First-principles data

Within DFT-r2SCAN, the tungsten interstitial in 4H-silicon carbide (4H polytype, neutral) is found to have an interatomic distance r between W and its 4th–6th closest Si atoms of 2.45 angstrom and a k_stretch(W–Si) for the 4th–6th nearest Si of 5.5 eV/Å².